DFT results

Compound; Functional; Remark; Result
glassy In0.48Ga0.28Zn0.24O1.38; r2SCAN+rVV10; a learned potential made the glass; mass density 6.19 g/cm³
glassy Al0.61Mg0.17B0.14Ti0.08O1.455; r2SCAN+rVV10; a learned potential made the glass; mass density 3.07 g/cm³
glassy Zr0.74Hf0.2Si0.06O2; r2SCAN+rVV10; a learned potential made the glass; "mass density 6.127 g/cm³; Young's modulus (Y) 136.993 GPa; mean cationic coordination number ⟨CN⟩ 6.384; average distance between bonded atoms 2.107 Å; formation energy per atom (E_form) -3.625 eV per atom"
glassy Zr0.29Ti0.28Sr0.23Si0.2O1.77; r2SCAN+rVV10; a learned potential made the glass; "mass density 4.196 g/cm³; Young's modulus (Y) 91.925 GPa; mean cationic coordination number ⟨CN⟩ 5.864; average distance between bonded atoms 2.149 Å; formation energy per atom (E_form) -3.388 eV per atom"
glassy Si0.67La0.23Al0.1OxNy (N/(N+O) = 0.29); r2SCAN+rVV10; a learned potential made the glass; "mass density 3.714 g/cm³; Young's modulus (Y) 108.498 GPa; mean cationic coordination number ⟨CN⟩ 4.750; average distance between bonded atoms 1.994 Å; formation energy per atom (E_form) -2.600 eV per atom"
glassy As9Ga14Ge17Se31.2Te28.8; a learned potential; -; "mass density 4.857 g/cm³; atomic density (N) 32.415 atoms/nm³; ⟨CN⟩ 2.843"
glassy Zn0.42In0.3Mg0.28O1.15; r2SCAN+rVV10; a learned potential made the glass; "mass density 5.404 g/cm³; Young's modulus (Y) 103.780 GPa; mean cationic coordination number ⟨CN⟩ 4.670; average distance between bonded atoms 2.051 Å; formation energy per atom (E_form) -1.944 eV per atom"
non-crystalline B9Fe76Si13Zr2; r²SCAN; a learned potential made the glass; mass density 7.05 g/cm³
amorphous Si81Y14Al5 oxynitride with 56% N; r2SCAN+rVV10; a learned potential made the glass; "mass density 3.218 g/cm³; Young's modulus (Y) 153.460 GPa; mean cationic coordination number ⟨CN⟩ 4.310; average distance between bonded atoms 1.839 Å; formation energy per atom (E_form) -1.961 eV per atom"
amorphous Si60Sr40 oxide; r2SCAN+rVV10; a learned potential made the glass; mass density 3.40 g/cm³
glassy Si49Te51; r2SCAN+rVV10; a learned potential made the glass; mass density 4.08 g/cm³
glassy Sn0.8Zr0.2O2; r2SCAN+rVV10; a learned potential made the glass; "mass density 6.284 g/cm³; Young's modulus (Y) 125.512 GPa; mean cationic coordination number ⟨CN⟩ 5.941; average distance between bonded atoms 2.083 Å; formation energy per atom (E_form) -2.107 eV per atom"
glassy Ge24S20Se56; r2SCAN+rVV10; a learned potential made the glass; "mass density 3.761 g/cm³; Young's modulus (Y) 14.182 GPa; CN_avg 2.483; average distance between bonded atoms 2.328 Å; formation energy per atom (E_form) -0.154 eV per atom"
glassy As11Ge22Se60Si7; r2SCAN+rVV10; a learned potential made the glass; "mass density 4.123 g/cm³; Young's modulus (Y) 18.330 GPa; CN_avg 2.677; average distance between bonded atoms 2.381 Å; formation energy per atom (E_form) -0.198 eV per atom"
glassy Al0.64Ti0.2Si0.16O1.68; r2SCAN+rVV10; a learned potential made the glass; "mass density 3.234 g/cm³; Young's modulus (Y) 142.503 GPa; mean cationic coordination number ⟨CN⟩ 4.742; average distance between bonded atoms 1.823 Å; formation energy per atom (E_form) -3.174 eV per atom"
glassy Hf0.56Zr0.19Ta0.16Al0.09O2.035; r2SCAN+rVV10; a learned potential made the glass; "mass density 7.995 g/cm³; Young's modulus (Y) 138.169 GPa; mean cationic coordination number ⟨CN⟩ 6.175; average distance between bonded atoms 2.072 Å; formation energy per atom (E_form) -3.553 eV per atom"